crystal	space group	system	theory	remark	result
ferroelectric orthorhombic hafnium(IV) oxide	-	(Ti(Hf) + F(O)) complex, ground-state structure at each charge state q	DD-r2SCAN	not checked against measurements	V_rel (q = +1, EF = VBM) -4.0 Å³; relaxation volume in charge state +1 with the Fermi level at the conduction band minimum -2.2 Å³; strain derivative of the defect formation energy, dE_f/dε, for biaxial tension in the (001) plane, q = +1, EF at the VBM 79 meV/%; rate of change of formation energy with axial tensile strain, stress applied along [100] only, charge +1, electron chemical potential at the valence band maximum -11 meV/%
alpha-cobalt metal	-	Sb(Co)	GGA-PBEsol	the same calculation in RPBE missed its lab check	trace of the relaxation volume tensor 7.6 Å³; rate of change of formation energy with (001) in-plane biaxial tensile strain -152 meV/%; dE_f/dε (uniaxial stress ∥ [100], tensile ε > 0) -45 meV/%
gallium monophosphide	-	(Vac(P) + Vac(Ga)) complex, ground-state structure at each charge state q	HSE	not checked against measurements	relaxation volume ΔV_rel of the 0 charge state 1.3 Å³; dE_f/dε for biaxial strain in the (001) plane, tension positive, q = 0 -8 meV/%; dE_f/dε for uniaxial stress ∥ [110] (ε > 0 in tension, q = 0, min. over orientations) -21 meV/%; highest slope of formation energy vs. tensile strain among defect orientations, uniaxial stress along [110], charge 0 13 meV/%
zirconium disilicide	Cmcm	C(Si), Si 4c site with nearest-neighbor Si at 2.60 Å	r²SCAN	-	ΔV_rel, 216-site supercell -4.0 Å³; d_min(defect–Si) 2.03 Å; displacement of the C defect atom from its site center 0.57 Å; Bader charge of the C defect atom -1.82 e
alpha-aluminum(III) oxide	-	Ga(i), in the lowest-energy configuration along its migration path	GGA-PBEsol	a rival form or path lies close; not checked against measurements	V_rel (q = +3, EF = VBM) 15.8 Å³; relaxation volume in charge state +3 with the Fermi level at the conduction band minimum 40.4 Å³
germanium	-	Cl(i), in the lowest-energy configuration along its migration path	HSE	a rival form or path lies close; the same calculation in r2SCAN missed its lab check	V_rel (q = +1, EF = VBM) 27.4 Å³; relaxation volume in charge state +1 with the Fermi level at the conduction band minimum 35.5 Å³
elemental silicon	-	(O(i) + Vac(Si)) complex, ground-state structure at each charge state q	r²SCAN	-	V_rel (q = +1, EF = VBM) -4.8 Å³; relaxation volume in charge state +1 with the Fermi level at the conduction band minimum -7.7 Å³; lower bound over defect orientations of the formation energy change per unit tensile biaxial strain in the (001) plane, charge +1, Fermi level at VBM -16 meV/%; biaxial strain coefficient of the defect formation energy ((001) plane, tensile positive), highest value over all orientations, charge state +1, Fermi energy at the valence-band edge 142 meV/%; dE_f/dε for uniaxial stress ∥ [110] (ε > 0 in tension, q = +1, EF = E_VBM, min. over orientations) -7 meV/%; max. dE_f/dε over orientations (uniaxial stress ∥ [110], tensile ε > 0, q = +1, EF = E_VBM) 122 meV/%
beta-trisilicon tetranitride	-	Ti(i), in the lowest-energy configuration along its migration path	HSE	not checked against measurements	V_rel (q = +2, EF = VBM) 2.8 Å³; relaxation volume in charge state +2 with the Fermi level at the conduction band minimum 7.2 Å³